Calculated properties

monoclinic β-Ga2O3 (C2/m) with 2.5% of the Ga atoms replaced by Ge (9.5×10²⁰ cm⁻³) (neutral dopants periodically arranged on C_s sites with 4-fold oxygen coordination, undoped lattice constants from r2SCAN, SOC omitted) was studied in LAK on r2SCAN geometries (remark: not checked against measurements; another form is close in energy, and other methods may prefer it), where its dopant-induced VB edge shift (host-core reference) equals -0.030 eV, its unfolded weight at the valence band edge E_v equals 97 %, its germanium character of the valence band edge equals 0.0 %, its host-core-aligned shift of the conduction band minimum (CBM) with doping equals -0.099 eV, its Bloch spectral weight of the CB edge equals 99 % and its percentage contribution of germanium to the conduction band minimum (CBM) equals 2.4 %.
In-doped SiGe (F-43m, 7.3×10²⁰ cm⁻³, 3.12% of Si sites substituted) (chemically ordered alloy, periodic neutral impurities, r2SCAN lattice of the undoped host, spin-orbit coupling neglected) was studied in TASK on r2SCAN geometries (remark: not checked against measurements), where its dopant-induced VB edge shift (host-core reference) equals 0.177 eV, its unfolded weight at the valence band edge E_v equals 89 %, its indium character of the valence band edge equals 5.1 %, its host-core-aligned shift of the conduction band minimum (CBM) with doping equals 0.053 eV, its Bloch spectral weight of the CB edge equals 97 % and its percentage contribution of indium to the conduction band minimum (CBM) equals 0.8 %.
Within TASK on r2SCAN geometries, SiGe (F-43m) with Al on 3.7% of the Ge sites (8.7×10²⁰ cm⁻³) (ordered alloy, periodic array of neutral dopants, at the undoped r2SCAN lattice, no spin-orbit coupling) (remark: not checked against measurements) is found to have a dopant-induced VB edge shift (host-core reference) of 0.135 eV, an unfolded weight at the valence band edge E_v of 95 %, an aluminum character of the valence band edge of 2.8 %, a host-core-aligned shift of the conduction band minimum (CBM) with doping of 0.063 eV, a Bloch spectral weight of the CB edge of 99 % and a percentage contribution of aluminum to the conduction band minimum (CBM) of 1.0 %.
Within r2SCAN on r2SCAN+rVV10 geometries, 2H-phase MoSe2 (P63/mmc) with 12.5% substitution of Ta for Mo (dopant density 2.0×10²¹ cm⁻³) (bulk layered material, ordered neutral dopants, lattice constants fixed at pristine r2SCAN+rVV10 values, SOC neglected) (remark: not checked against measurements) is found to have a dopant-induced VB edge shift (host-core reference) of 0.179 eV, an unfolded weight at the valence band edge E_v of 91 %, a tantalum character of the valence band edge of 8.6 %, a host-core-aligned shift of the conduction band minimum (CBM) with doping of 0.098 eV, a Bloch spectral weight of the CB edge of 92 % and a percentage contribution of tantalum to the conduction band minimum (CBM) of 1.7 %.
Si-doped GaAs (F-43m, 3.4×10²⁰ cm⁻³, 1.56% of Ga sites substituted) (regularly spaced neutral dopants, constrained to the pristine r2SCAN cell, no SO coupling) was studied in TASK on r2SCAN geometries (remark: not checked against measurements), where its dopant-induced VB edge shift (host-core reference) equals -0.027 eV, its unfolded weight at the valence band edge E_v equals 99 %, its silicon character of the valence band edge equals 0.1 %, its host-core-aligned shift of the conduction band minimum (CBM) with doping equals -0.069 eV, its Bloch spectral weight of the CB edge equals 92 % and its percentage contribution of silicon to the conduction band minimum (CBM) equals 2.6 %.
Within LAK on r2SCAN+rVV10 geometries, 2H-phase MoSe2 (P63/mmc) with 6.25% substitution of Cl for Se (dopant density 2.0×10²¹ cm⁻³) (bulk layered material, ordered neutral dopants, lattice constants fixed at pristine r2SCAN+rVV10 values, SOC neglected) (remark: not checked against measurements; its carriers are neither clearly free nor bound) is found to have a dopant-induced VB edge shift (host-core reference) of -0.070 eV, an unfolded weight at the valence band edge E_v of 96 %, a chlorine character of the valence band edge of 0.5 % and a VB edge exchange splitting (minority spin minus majority spin) of 0.104 eV.
Within LAK on r2SCAN+rVV10 geometries, phosphorus-doped 2H-MoS2 (P63/mmc) at a doping level of 7.7×10²⁰ atoms/cm³ (2.08% S-site substitution) (bulk layered material, ordered neutral dopants, lattice constants fixed at pristine r2SCAN+rVV10 values, SOC neglected) (remark: not checked against measurements) is found to have a dopant-induced VB edge shift (host-core reference) of 0.101 eV, an unfolded weight at the valence band edge E_v of 94 %, a phosphorus character of the valence band edge of 3.5 %, a host-core-aligned shift of the conduction band minimum (CBM) with doping of 0.025 eV, a Bloch spectral weight of the CB edge of 97 % and a percentage contribution of phosphorus to the conduction band minimum (CBM) of 0.1 %.
Ge:Sb (Fd-3m, [Sb] = 8.1×10²⁰ cm⁻³, 1.85% of Ge sites) (neutral dopants in a periodic supercell, undoped r2SCAN lattice parameters, without SOC, CBM taken at L) was studied in TASK on r2SCAN geometries (remark: not checked against measurements), where its dopant-induced VB edge shift (host-core reference) equals -0.064 eV, its unfolded weight at the valence band edge E_v equals 99 %, its antimony character of the valence band edge equals 2.6 %, its host-core-aligned shift of the conduction band minimum (CBM) with doping equals -0.074 eV, its Bloch spectral weight of the CB edge equals 99 % and its percentage contribution of antimony to the conduction band minimum (CBM) equals 3.4 %.
Within r2SCAN, InGaZnO4 (R3m) with Lu on 6.25% of the Zn sites (7.7×10²⁰ cm⁻³) (crystal with Ga and Zn in separate layers, periodic array of neutral dopants, at the undoped r2SCAN lattice, no spin-orbit coupling) (remark: not checked against measurements) is found to have a dopant-induced VB edge shift (host-core reference) of -0.076 eV, an unfolded weight at the valence band edge E_v of 86 %, a lutetium character of the valence band edge of 0.3 %, a host-core-aligned shift of the conduction band minimum (CBM) with doping of -0.005 eV, a Bloch spectral weight of the CB edge of 99 % and a percentage contribution of lutetium to the conduction band minimum (CBM) of 0.8 %.
In-site-doped InGaZnO4 (R3m, Si/(Si + In) = 4 at.%, N_Si = 4.9×10²⁰ cm⁻³) (crystalline, separate Ga and Zn layers, periodic dopants (q = 0), undoped r2SCAN cell, w/o SOC) was studied in TASK on r2SCAN geometries (remark: not checked against measurements), where its dopant-induced VB edge shift (host-core reference) equals -0.005 eV, its unfolded weight at the valence band edge E_v equals 99 %, its silicon character of the valence band edge equals 0.0 %, its host-core-aligned shift of the conduction band minimum (CBM) with doping equals -0.068 eV, its Bloch spectral weight of the CB edge equals 99 % and its percentage contribution of silicon to the conduction band minimum (CBM) equals 0.5 %.
3C-SiC (F-43m) with Te on 3.7% of the C sites (1.8×10²¹ cm⁻³) (periodic array of neutral dopants, at the undoped r2SCAN lattice, no spin-orbit coupling) was studied in TASK on r2SCAN geometries (remark: not checked against measurements; its carriers just fill a band of the ordered array, and might be free in a random alloy), where its dopant-induced VB edge shift (host-core reference) equals 0.202 eV, its unfolded weight at the valence band edge E_v equals 70 %, its tellurium character of the valence band edge equals 22 %, its host-core-aligned shift of the conduction band minimum (CBM) with doping equals -0.447 eV, its Bloch spectral weight of the CB edge equals 91 % and its percentage contribution of tellurium to the conduction band minimum (CBM) equals 4.8 %.
Within r2SCAN, Zn-site-doped InGaZnO4 (R3m, Nb/(Nb + Zn) = 6.25 at.%, N_Nb = 7.7×10²⁰ cm⁻³) (crystalline, separate Ga and Zn layers, periodic dopants (q = 0), undoped r2SCAN cell, w/o SOC) (remark: not checked against measurements; dopant states pin the Fermi level, so the carrier count is an estimate) is found to have a dopant-induced VB edge shift (host-core reference) of -0.085 eV, an unfolded weight at the valence band edge E_v of 80 %, a niobium character of the valence band edge of 0.2 %, a VB edge exchange splitting (minority spin minus majority spin) of 0.002 eV, a host-core-aligned shift of the conduction band minimum (CBM) with doping of -0.020 eV and a Bloch spectral weight of the CB edge of 99 %.
Within LAK on r2SCAN geometries, Zn-site-doped InGaZnO4 (R3m, Si/(Si + Zn) = 6.25 at.%, N_Si = 7.7×10²⁰ cm⁻³) (crystalline, separate Ga and Zn layers, periodic dopants (q = 0, site sym. m), undoped r2SCAN cell, w/o SOC) (remark: not checked against measurements) is found to have a dopant-induced VB edge shift (host-core reference) of -0.053 eV, an unfolded weight at the valence band edge E_v of 78 %, a silicon character of the valence band edge of 0.1 %, a host-core-aligned shift of the conduction band minimum (CBM) with doping of -0.056 eV, a Bloch spectral weight of the CB edge of 98 % and a percentage contribution of silicon to the conduction band minimum (CBM) of 0.4 %.
In2O3 (Ia-3) with Ti on 3.12% of the In sites (9.5×10²⁰ cm⁻³) (periodic array of neutral dopants, site beside 6 O, at the undoped r2SCAN lattice, site symmetry 2, no spin-orbit coupling) was studied in TASK on r2SCAN geometries (remark: not checked against measurements; another form is close in energy, and other methods may prefer it), where its dopant-induced VB edge shift (host-core reference) equals -0.034 eV, its unfolded weight at the valence band edge E_v equals 93 %, its titanium character of the valence band edge equals 0.0 %, its host-core-aligned shift of the conduction band minimum (CBM) with doping equals 0.001 eV, its Bloch spectral weight of the CB edge equals 98 % and its percentage contribution of titanium to the conduction band minimum (CBM) equals 0.6 %.
Within HSE06 on r2SCAN geometries, heavily doped InGaZnO4 (R3m) in which 1.4×10²¹ antimony atoms per cm³ replace 11.1% of the indium atoms (crystalline, separate Ga and Zn layers, periodic dopants (q = 0), undoped r2SCAN cell, w/o SOC) (remark: not checked against measurements) is found to have a dopant-induced VB edge shift (host-core reference) of -0.010 eV, an unfolded weight at the valence band edge E_v of 99 % and an antimony character of the valence band edge of 0.1 %.
Within r2SCAN, heavily doped InGaZnO4 (R3m) in which 3.1×10²¹ aluminum atoms per cm³ replace 25% of the gallium atoms (crystalline, separate Ga and Zn layers, periodic dopants (q = 0), undoped r2SCAN cell, w/o SOC) (remark: not checked against measurements) is found to have a dopant-induced VB edge shift (host-core reference) of -0.012 eV, an unfolded weight at the valence band edge E_v of 99 %, an aluminum character of the valence band edge of 0.1 %, a host-core-aligned shift of the conduction band minimum (CBM) with doping of 0.126 eV, a Bloch spectral weight of the CB edge of 99 % and a percentage contribution of aluminum to the conduction band minimum (CBM) of 2.2 %.